rhombohedral Mg13RuRh6Cu21In (R3), (0001) surface / RPBE / DFT (RPBE) adsorption energy for C* 2.33 eV
tetragonal Mn7Ge2Si (I4/mmm), (001) surface, slab: large / RPBE / DFT (RPBE) adsorption energy for C* 2.95 eV / DFT (RPBE) adsorption energy for O* 0.74 eV / ΔE_C* − ΔE_O* (RPBE) 2.20 eV